Calculated properties

Crystal & System & Theory & Remark & ¹⁷O QCC (C_Q) [MHz] \\
\hline
amorphous InGaZnO4 of low density (5.24 g/cm³) & O atom (bonded to 2 Ga and 1 Zn; 2.78 Å from the defect) at an O vacancy (charge 0; the missing O was bonded to 1 In, 1 Ga and 1 Zn; nearest metals Ga at 1.5 Å, In at 1.9 Å, Zn at 3.0 Å, Zn at 3.4 Å and Zn at 3.7 Å) & HSE06 on r2SCAN geometries & such values missed their lab check; a learned potential made the glass & 5.52 \\